Simulation summary

Calculations on a surface Hf atom (bonded to 5 O and 2 F, and to O of the adsorbate; 1.4 Å below the adsorbate-free surface's top heavy atom) beside reacted hexafluoroacetylacetone (enol) (split into C5HF6O2 (on Hf) and H (on O)) on surface-fluorinated monoclinic HfO2(001) bearing 7.6 bridging fluorine atoms per square nanometer (0.95 nm⁻² coverage) with r²SCAN ΔSCF on r²SCAN+rVV10 geometries (remark: its lab check passed, but had no case like this; one of several forms of this termination; the surface is metastable, as it has a lower form; its calibration, in a metal, may not carry over; other products may be lower; less sure for a transition metal in a compound) yield a Hf 4f7/2 BE (vs. E_vac of the adsorbate-free surface, one-point calibration to experiment) of 23.35 eV.